Simulation summary

NiCoTiHf (space group F-43m, no. 216) by r²SCAN => nearest-neighbour bond length d(Hf–Co) 2.67 angstrom, nearest-neighbour bond length d(Hf–Ni) 2.67 angstrom, nearest-neighbour bond length d(Ti–Co) 2.67 angstrom